| Formula | Space group | Case | Method | Remark | Result |
|---|---|---|---|---|---|
| zinc-blende InP | F-43m | As on In's site, net spin 0 μB at charge +2 and 1 μB at charge +1 | HISS | such barriers missed their lab check, and real ones can be far lower | Marcus capture barrier (electron capture at charge +2) 0.28 eV; classical capture barrier from the configuration-coordinate curves (hole capture at charge +1) 0.30 eV; Marcus capture barrier (hole capture at charge +1) 0.25 eV |
| rutile SnO2 | P42/mnm | Co on Sn's site, net spin 1 μB at charge 0 and 2 μB at charge -1, in a metastable form at charge -1 | HSE | a lower electronic state was found; such barriers missed their lab check, and real ones can be far lower | Marcus capture barrier (electron capture at charge 0) 0.05 eV; classical capture barrier from the configuration-coordinate curves (hole capture at charge -1) 0.17 eV; Marcus capture barrier (hole capture at charge -1) 0.11 eV |
| antiferrodistortive TiSrO3 | - | Ir(Ti) center, total magnetic moment 2 μB for q = +1 and 1 μB for q = 0 | r²SCAN | the carrier changes its orbital on the way; depends on the cell's size; may include a distortion of the host itself; such barriers missed their lab check, and real ones can be far lower | Marcus capture barrier (electron capture at charge +1) 0.07 eV; Marcus capture barrier (hole capture at charge 0) 0.05 eV |
| GaP | - | Nb(Ga) center, total magnetic moment 2 μB for q = 0 and 1 μB for q = -1 | DD-r²SCAN | the spin is unsure; such barriers missed their lab check, and real ones can be far lower | Marcus capture barrier (electron capture at charge 0) 0.01 eV |
| bixbyite In2O3 | - | N(O) center, total magnetic moment 1 μB for q = 0 and 0 μB for q = -1 | r²SCAN | the host also self-traps holes; such barriers missed their lab check, and real ones can be far lower | Marcus capture barrier (hole capture at charge -1) 0.06 eV |
| AlN | - | Mn(Al) center, total magnetic moment 3 μB for q = +1 and 4 μB for q = 0 | HSE | such barriers missed their lab check, and real ones can be far lower | Marcus capture barrier (hole capture at charge 0) 0.09 eV |
| α-Al2O3 | #167 | Ta(i) center, total magnetic moment 1 μB for q = +4 and 0 μB for q = +3 | HISS | the same atoms are lower as another defect; a lower electronic state was found; an unsure charge correction; one vibration describes it poorly; such barriers missed their lab check, and real ones can be far lower | Marcus capture barrier (electron capture at charge +4) 1.10 eV; Marcus capture barrier (hole capture at charge +3) 0.63 eV |
| 4H-SiC | - | N(C)-Vac(C) complex, one C(h) and one C(k) site, total magnetic moment 0 μB in charge state +3 and 1 μB in charge state +2, metastable configuration for charge +2 | r²SCAN | the pair isn't bound at some charges; such barriers missed their lab check, and real ones can be far lower | Marcus capture barrier (electron capture at charge +3) 0.82 eV; classical capture barrier from the configuration-coordinate curves (hole capture at charge +2) 0.01 eV; Marcus capture barrier (hole capture at charge +2) 0.01 eV |
| Si | - | Ge(Si)-S(Si) complex, total magnetic moment 1 μB for q = +1 and 0 μB for q = 0 | HSE | other motions may carry the capture; such barriers missed their lab check, and real ones can be far lower | Marcus capture barrier (electron capture at charge +1) 0.14 eV |
| AlAs | - | Vac(As) center, total magnetic moment 0 μB for q = +1 and 1 μB for q = 0 | DD-r²SCAN | one charge is never the lowest (negative U); the carrier changes its orbital on the way; such barriers missed their lab check, and real ones can be far lower | Marcus capture barrier (electron capture at charge +1) 0.05 eV; Marcus capture barrier (hole capture at charge 0) 0.41 eV |
| ZrHfO4 | #7 | C(O)-H(i) complex, O site, CN = 1 Hf + 2 Zr, ⟨d⟩ = 2.11 Å, M = 0 μB (q = +3) and 1 μB (q = +2), metastable geometry for q = +2 | r²SCAN | it has rearranged away from the named sites; one charge is never the lowest (negative U); the host also self-traps holes; from an extrapolated curve; such barriers missed their lab check, and real ones can be far lower | Marcus capture barrier (hole capture at charge +2) 0.01 eV |
| α-quartz SiO2 | P3221 | P on Si's site next to a vacancy of Si, net spin 1 μB at charge 0 and 0 μB at charge -1, in a metastable form at charge -1 | DD-r²SCAN | other motions may carry the capture; one vibration describes it poorly; such barriers missed their lab check, and real ones can be far lower | Marcus capture barrier (electron capture at charge 0) 0.44 eV |